Computed values

r2SCAN gives ScPdO<sub>2</sub> (space group R-3m, #166) a net spin moment of 0.00 μB/atom. r2SCAN+rVV10 predicts that Zn<sub>15</sub>Cd (space group P-6m2, #187) has a net spin moment of 0.00 μB/atom. r2SCAN gives NiCu<sub>3</sub>O<sub>6</sub> (space group P-3m1, #164) a net spin moment of 0.10 μB/atom. r2SCAN gives GaAl3P4 (space group Pmn21) a net spin moment of 0.00 μB/atom. r2SCAN gives omega-phase zirconium a net spin moment of 0.00 μB/atom. r2SCAN+rVV10 predicts that NdBa<sub>2</sub>N<sub>2</sub> (space group P-3m1, #164) (remark: 4f moments left out) has a net spin moment of 0.00 μB/atom. r2SCAN gives NiPbGe (space group Cmcm) a net spin moment of 0.00 μB/atom. r2SCAN gives Zr8O3N (space group C2/m) a net spin moment of 0.00 μB/atom. r2SCAN predicts that Ta<sub>2</sub>Ti<sub>2</sub>Sr<sub>2</sub>NaKN<sub>8</sub> (space group P4/nmm, #129) has a net spin moment of 0.00 μB/atom. HSEsol predicts that Na<sub>2</sub>HSiTe<sub>3</sub>O<sub>12</sub>F (space group Cm, #8) has a net spin moment of 0.00 μB/atom. r2SCAN+rVV10 gives IrPdSn2 (space group P-3m1) a net spin moment of 0.00 μB/atom. HSE06 gives WLa<sub>2</sub>O<sub>6</sub> (space group I4<sub>1</sub>/acd, #142) a net spin moment of 0.00 μB/atom.